Computed values

[DFT-r2SCAN] tetragonal CaZrV2O8 (space group I-4m2): ion-clamped dielectric constant (r²SCAN) = 4.39
[DFT-r2SCAN] Ba2SmSbO6 (space group Fm-3m) (remark: 4f moments left out): net magnetization = 0.00 μB/atom
[Slack's formula on r²SCAN+U+rVV10's elastic constants] tetragonal CsTlMnCl4 (space group P4/nmm): Slack-model lattice thermal conductivity κL at 300 K = 0.141 W m⁻¹ K⁻¹
[DFT-r2SCAN] tetragonal Hf2Ag (space group I4/mmm), (001) face: surface formation energy = 1.46 J m⁻²
[DFT-r2SCAN] orthorhombic VW2B4 (space group Immm), (110) face: WF = 4.68 eV
[DFT-r2SCAN] TaTc (space group Pm-3m): net magnetization = 0.00 μB/atom
[r²SCAN+rVV10] HfPdCuIn (space group F-43m): width of the hyperbolic energy window = 0.00 eV, chroma = 14, lightness in CIE L*a*b* colour space = 72.2, CIELAB a* = 7, yellowness (b*) = 12, lowest of the three principal plasma energies = 4.28 eV
[DFT-HSE06] orthorhombic GdO(NO3) (space group Aem2): atomic volume = 14.5 Å3/atom
[r²SCAN+D4] trigonal CdAs2 (space group P-3m1): volumetric mass density = 6.71 g/cc, formation energy ΔEcp relative to the most competing phases = 218 meV/atom, DOS at the Fermi level = 0.34 per eV per atom [expt.: CdAs2 (I4122): density = 5.8 g/cm³ (directly measured)]
[phonons at Γ and the response to a field (r²SCAN+rVV10)] monoclinic CsAgCl4 (space group C2/c): DC dielectric constant specified in the AMSET settings = 6.0, effective polar optical phonon energy = 13 meV
[DFT-r2SCAN] monoclinic NbW2Mo8 (space group C2/m): volumetric mass density = 11.68 g/cc, formation energy ΔEcp relative to the most competing phases = 3 meV/atom, atomization energy per atom = 6.16 eV per atom, DOS at the Fermi level = 0.46 per eV per atom
[r²SCAN+U] monoclinic Ba3Fe2O6 (space group P21/c): maximum local magnetic moment = 3.66 Bohr magnetons, magnetization = 0.00 T, energy gain of the FM state over the most stable alternative spin configuration = -129 meV per magnetic atom
[DFT-r2SCAN] Sr2Ru3O10 (space group C2): volumetric mass density = 5.33 g/cc, formation energy ΔEcp relative to the most competing phases = 77 meV/atom, atomization energy per atom = 5.02 eV per atom
[r²SCAN+rVV10 with independent particles and HSE06's gap, at long wavelengths] Ag2HgSiO4 (space group Fmm2): static birefringence Δn (IPA) = 0.116, n(0) (IPA) = 2.12
[r²SCAN+U] trigonal Ni4Nb2O9 (space group P-3c1), (11-26) face: surface formation energy = 1.26 J m⁻²
[DFT-r2SCAN] rhombohedral Sn3Te4 (space group R-3m): net magnetization = 0.00 μB/atom
[r²SCAN+rVV10] NaYP4O12 (space group C2/c): formation energy from the elements = -2.67 eV per atom
[DD-RSH-CAM with spin-orbit coupling] rhombohedral ordered ZnTe0.5Se0.5 (space group R3m): calculated band-gap energy = 1.70 eV [expt.: ZnTe0.5Se0.5 (alloy, F-43m): band gap = 2.3 eV]
[HSE06, on the structure from r²SCAN+U, of the electrons alone, at long wavelengths] orthorhombic YVO3 (space group Pnma): optical anisotropy Δn = 0.042
[r²SCAN+U] monoclinic BaMo2O3(PO4)(P2O7) (space group Cc): formation energy from the elements = -2.46 eV per atom
[Boltzmann equation in r²SCAN+rVV10] trigonal SnGeTe3 (space group P-31m) (remark: without scattering by electrons; metallic, and in good metals electrons carry most of the heat; the lattice part leaves out scattering by electrons, so may be too high): ratio of largest to smallest principal lattice thermal conductivity at 300 K from the phonon Boltzmann equation at the r²SCAN level = 2.43, lattice contribution to the thermal conductivity along the least conducting axis at 300 K, calculated by solving the BTE with the r²SCAN functional = 0.93 W m⁻¹ K⁻¹, mean phonon thermal conductivity κph at 300 K calculated using r2SCAN with van der Waals corrections = 1.8 W m⁻¹ K⁻¹
[DD-r²SCANH with spin-orbit coupling] monoclinic Ag2MgSiSe3S (space group Cm): excess of the smallest direct bandgap over the fundamental bandgap at the DD-r2SCANH level = 0.06 eV
[DFT-r2SCAN] cubic Rb6MgCl8 (space group Fm-3m): B0 = 17 GPa
[DFT-r2SCAN] tetragonal NaGaS2 (space group I-42d): net magnetization = 0.00 μB/atom